First-principles data

compound	symmetry	system	method	remark	result
GaAlAs2	P-3m1	Si substituting for Ga, 1 in 9	optB88-vdW	-	density of states within about 0.4 eV of the Fermi level 0.367 states/eV per atom
B2 DyAl(110) slab	-	5.0 Å film	BEEF-vdW	-	density of states within about 0.2 eV of the Fermi level 3.630 states/eV per atom; spin polarisation near the Fermi level -83.04 %; largest spin moment on one atom 4.433 μB
Ca2CdI6	P-31m, No. 162	-	LDA	doubtful	mean electron effective mass 0.41 electron masses
TiNb2Mo3(010) slab	Amm2, No. 38	6.8 Å film	r2SCAN	-	surface energy 2.6 J/m²
Sr3CoC3PN2	Pm	-	SevenNet-l3i5 (machine-learned potential)	doubtful: the cell and its end members may not have kept one structure	energy of mixing from Sr3CoC3N3 and Sr3CoC3P3 in the P63/m structure 6.952 meV/atom
La14InAl	P4/mmm, No. 123	neutral In-on-La antisite (InLa) (site 3 of 5), 32-atom cell, from the pure elements	HSE06	doubtful: it includes the strain energy of another functional's geometry	formation energy -0.6 eV
SiAsS	P-1	sheet, 2 layers	r2SCAN+D3(BJ)	-	hole mass (harmonic mean over directions) 2.072 m_e
Cs3ReO5	Cmcm, No. 63	substitutional S on the O site (SO) (site 3 of 3), 1 in 20	MN15	-	computed widest gap near the Fermi level 4.681 eV; computed gap between filled and empty levels 4.681 eV
MnNi3(100) slab	I4/mmm, No. 139	8.8 Å film	MEAM (force field)	-	surface energy 1.9 J/m²
CsLiMgS2(100) slab	I-4m2, No. 119	6.2 Å film	HSE06	-	ionization potential 5.0 eV
Ba2SiSe4	P21/m, No. 11	substitutional Rb on the Ba site (RbBa) (11-fold site), 6.25% Rb	HSE06	-	computed widest gap near the Fermi level 3.090 eV; computed gap between filled and empty levels 0.000 eV
ZrPtSe2Te2	P3m1	neutral Zr vacancy (next to 6 Se), 36-atom cell	OFR2	-	density of states within about 0.4 eV of the Fermi level 0.356 states/eV per atom
NbW2	P-3m1, No. 164	-	PBEsol	-	density of states within about 0.4 eV of the Fermi level 0.477 states/eV per atom
RhSeSO8	Cm, No. 8	-	vdW-DF	doubtful: it includes the strain energy of another functional's geometry	energy of mixing from RhS2O8 and RhSe2O8 in the C2/m structure 0.556 meV/atom
NbCo4Ni	F-43m	neutral Nb vacancy, 24-atom cell, from the pure elements	AM05	doubtful: it includes the strain energy of another functional's geometry	formation energy 4.8 eV
TaNb5W2(100) slab	I4/mmm, No. 139	9.1 Å film	PBEsol	-	surface energy 2.6 J/m²